## GaN (10-10) surface, NH<sub>2</sub>:Ga = 1:1 and H:N = 1:1 in the top layer, NH<sub>2</sub> on Ga and H on N, reaction NH2* + N2H4 → NHNH2* + NH3 (surface group's replacement), 0.99 nm² cell
r2SCAN+rVV10 results
transition-state interatomic distance of the H–N bond made in the reaction: 1.09 Å
transition-state interatomic distance of the Ga–N bond made in the reaction: 2.37 Å
transition-state interatomic distance of the N–H bond broken in the reaction: 1.53 Å
transition-state interatomic distance of the Ga–N bond broken in the reaction: 2.10 Å
lower bound on the magnitude of the imaginary frequency at the transition state: 214 cm⁻¹

## β-Si3N4(0001) with 6.0 NH2 and 6.0 NH per nm², reaction N-H* + N-Si(NH2)3* → (N)2Si(NH2)2* + NH3 (condensation; following N-H* + SiCl4 → N-SiCl3* + HCl and then N-SiCl3* + NH3 → N-SiCl2(NH2)* + HCl and then N-SiCl2(NH2)* + NH3 → N-SiCl(NH2)2* + HCl and then N-SiCl(NH2)2* + NH3 → N-Si(NH2)3* + HCl; the grafted Si is bonded to one NH of the surface), 1.50 nm² cell
r2SCAN+rVV10 results
TS bond length of the new H-N bond: 1.05 Å
TS bond length of the new Si-N bond: 3.06 Å
saddle-point distance R(N···H) of the bond broken in the reaction: 1.91 Å
saddle-point distance R(Si···N) of the bond broken in the reaction: 1.82 Å
transition-state ν<sub>imag</sub> (lower bound): 296 cm⁻¹